Computed values

Task: estimate the transition-state theory on r²SCAN+rVV10 result for Mo(CO)6 adsorbed on a full inhibitor layer of butylphosphonic acid (bound by BuPO3H2 + OH* → PC4H10O3* + H2O; 3.4 per nm²) on amorphous SiO2 with 4.1 OH/nm² (1.45 nm² surface unit cell) (remark: not checked against measurements; one patch of a glass that a learned potential made; the slab has a lower form; with estimated vibrations).
Answer: molecular desorption activation energy from the local Arrhenius slope at 250 °C 0.60 eV, log10(A_des / s⁻¹) for molecular desorption at 250 °C 16.4, base-10 logarithm of the rate constant for desorption of the intact molecule in s⁻¹ at 150 °C 9.3, base-10 logarithm of the rate constant for desorption of the intact molecule in s⁻¹ at 250 °C 10.7 and base-10 logarithm of the rate constant for desorption of the intact molecule in s⁻¹ at 350 °C 11.6

Q: What does LAK with a full core hole on r²SCAN geometries give for the mean spectrum of 8 random O atoms in amorphous In-Zn oxide (In:Zn = 1:1) (defect-free, quenched sample 4, 1 eV broadening, energy scale calibrated to ZnO's measured peak) (remark: such values missed their lab check; a learned potential made the glass)?
A: The onset energy of the oxygen K-edge NEXAFS spectrum at the 0.25 Mb level is 531.56 eV, the center of gravity of the O K-edge absorption from 528 to 548 eV is 538.23 eV, the location of the 1st of 2 maxima in the O K-edge absorption cross-section is 534.0 eV and the O K-edge photoabsorption peak location (no. 2 of 2) is 536.7 eV.

Task: estimate the rev-vdW-DF2 result for Si(CH3)2 adsorbed on Mo(110) (remark: this method missed its lab check).
Answer: reaction energy to form it from the gases CH4, SiH4 and H2 -0.67 eV

Q: What does HSE06 give for Cu on Zn's site in wurtzite ZnO (space group P63mc) (charge 0, spin 1/2, about Cs symmetry, nucleus: O with 3 Zn at 1.96 to 1.97 Å and 1 Cu at 2.01 Å, 2.01 Å from the atom with the most spin) (remark: its structure isn't quite that of the measured centre)?
A: The net p-electron spin within the atom's projector augmented-wave sphere is 0.017 electrons.